Simulation summary

LiPd₂ (Fd-3m), Cu dopant on a Li site (CuLi), sublattice concentration 1/8; r²SCAN; DOS near E_F (about ±0.4 eV) 0.447 states/eV per atom
(10-10)-oriented Rb₂NaIrBr₆ surface (P-3m1), t_film = 12.7 Å; r2SCAN+SOC; surface energy 0.11 J/m²
CsRbBa₂AsSb (P4mm); r²SCAN; formation energy referenced to the P4mm phases of Cs₂Ba₂AsSb and Rb₂Ba₂AsSb 1.026 meV atom⁻¹
Hf2Ti3Ge4 (P21/c), (010) surface, 13.7 Å film; HSE06; calculated band gap E_g 0.00 eV
InBiS (C2/m), freestanding sheet, 3L; rVV10; electron affinity (EA) 4.38 eV
CoPd₂Ni₅ (R3m), Li dopant on a Ni site (LiNi) (site 3 of 5), 20% Li doping; PBEsol; lattice constant a 2.570 Å; cell parameter along the c axis 50.13 Å; mean dopant–neighbour distance over the 12 closest atoms 2.585 Å; relative variation of the volume per atom 2.669 %
(11-20)-oriented NiAgF₂ surface (R-3m), t_film = 7.3 Å; HISS; calculated band gap E_g 0.00 eV
(001)-oriented LaIrGe surface (P2₁3), t_film = 6.5 Å; r²SCAN; average distance from each atom to its closest neighbor 2.525 Å; distance between the top and bottom atomic planes of the slab 5.135 Å; separation of the closest pair of atoms 2.366 Å